{"compound": "SrCO3", "space_group": "Ama2", "method": "HSE06", "computed widest gap near the Fermi level [eV]": 6.293, "computed gap between filled and empty levels [eV]": 6.293}
{"compound": "Y9Al3N2", "space_group": "P-3m1", "system": "neutral Al-on-Y antisite (13-fold site), 28-atom cell", "method": "r2SCAN", "density of states within about 0.4 eV of the Fermi level [states/eV per atom]": 0.617}
{"compound": "LiGaMn₂O₆", "space_group": "R3, No. 146", "system": "neutral V_O defect (site 1 of 2), 40-site supercell", "method": "PBEsol+DMFT", "largest lasting moment of a d shell in the paramagnet [μB]": 3.768, "largest instantaneous moment of a d shell [μB]": 3.878}
{"compound": "beta-Ag₂CdI₄ (1 0 1) surface", "space_group": "I4̄2m, No. 121", "system": "film thickness 11.3 Å", "method": "PBEsol", "ionization potential [eV]": 5.94}